Simulation summary

BaPd₂Se₄(010) surface [P2₁/m, No. 11], terminated by a half-occupied layer of PdSe₂ over BaPdSe₂ by r2SCAN+rVV10 → specific surface energy 0.82 J m⁻²